First-principles data

SnCdLi₂ in F-43m, using the Li₂MgSn cell parameters; sX-LDA; density of states within about 0.2 eV of the Fermi level: 0.088 states/eV per atom
CdAl₂O₄ (cadmium aluminum oxide) in P2₁/m, ε_biax = +2% in the (001) plane, all other strains zero; r2SCAN meta-GGA; mean distance to the nearest neighbour: 1.964 Å
HfAl₂BaO₆ in P4/mmm; SevenNet-0 (machine-learned potential); lowest optical phonon at the zone centre (negative if imaginary): -220.1 cm⁻¹
C₁₄H₁₄Br₂N₂OZn in P-1; evGW0@r2SCAN; theoretical band gap: 4.29 eV
TlBa₂PCl₂ in P-6m2; DFT-LDA (remark: doubtful); hole mass (harmonic mean over directions): 1.092 m_e
Pb2BiTaO6 in C2/m, -1% biaxial strain in the (100) plane; rev-vdW-DF2; electron effective mass: 0.46 m_e
Fe₄VHf₃ in P4/mmm; WC; density of states within about 0.2 eV of the Fermi level: 0.686 states/eV per atom; spin polarisation near the Fermi level: 52.69 %; largest spin moment on one atom: 0.766 μB; magnetocrystalline anisotropy (positive for an easy axis): 0.018 meV/atom; magnetocrystalline anisotropy per volume (positive for an easy axis): 0.199 MJ/m³; orbital moment of the most magnetic element: 0.013 μB
TlNiSe in C2/m; r2SCAN meta-GGA; formation energy: -0.25 eV/atom
ordered Zr₀.₅Ti₀.₅TaN₂ in Pmm2; r2SCAN meta-GGA; formation energy: -1.56 eV/atom
ZrGeO4 in P4/nbm, +2% biaxial strain in the (001) plane; r2SCAN+D3(BJ); electron effective mass: 1.62 m_e
ordered MgMnS₁.₅Te₀.₅ in R3m; revM11; magnetic moment: 1.25 μB/atom
V7Ir in I4/mmm; MACE-MPA-0 (machine-learned potential); shear modulus (Hill average): 67.60 GPa; Young's modulus (Hill average): 183.2 GPa; elastic constant C11: 295.1 GPa; elastic constant C12: 185.7 GPa; elastic constant C13: 153.1 GPa; elastic constant C33: 324.2 GPa
Li2HgSiSe3Te in Cc; DFT (PBEsol); formation energy: -0.63 eV/atom
Al5P2AsSb2 in R3m, R3m order with 21% unlike pairs; N12 (remark: doubtful: it includes the strain energy of another functional's geometry); formation energy: -0.20 eV/atom
MgHg₂STe₂ in I-4m2, ε_biax = +1% in the (110) plane, all other strains zero; B3PW91; theoretical smallest direct gap: 1.210 eV
PdPt₄MgSb in P4/mmm; PBEsol+DMFT; largest lasting moment of a d shell in the paramagnet: 0.018 μB; largest instantaneous moment of a d shell: 0.659 μB; mass enhancement of the quasiparticles: 1.006
FeGe₂C₆P₆ in P-3, using the FePb₂C₆P₆ cell parameters; rVV10; mean distance to the nearest neighbour: 1.777 Å; mean distance from the Ge site to its 6 nearest neighbours: 2.915 Å
In₃Cu in P6₃/mmc; LAK; density of states within about 0.2 eV of the Fermi level: 0.379 states/eV per atom
ordered Sn₀.₅Ge₀.₅Se in Pmn2₁; GW (G0W0@PBEsol); theoretical smallest direct gap: 1.220 eV
AgFe₈ in I4/mmm, ε_biax = -3.6% in the (001) plane, all other strains zero; EAM (force field); energy relative to the unstrained cell: 37.49 meV/atom; mean in-plane stress, positive in tension: -14.57 GPa
RhLiCs₂F₆ in P-3m1; DFT (PBEsol); volume: 16.9 Å³/atom
ordered IrNiGe₁.₅Si₀.₅ in Pm, ε_biax = +3% in the (010) plane, all other strains zero; PET-MAD-S 1.6 (machine-learned potential); energy relative to the unstrained cell: 28.33 meV/atom; mean in-plane stress, positive in tension: 10.04 GPa
CsBiS2 in R3m, on the lattice of RbBiS2; TM; hole mass (harmonic mean over directions): 1.257 m_e
MoTa₂W₆Nb₃ in Immm, at 3 GPa; HISS; theoretical band gap: 0.00 eV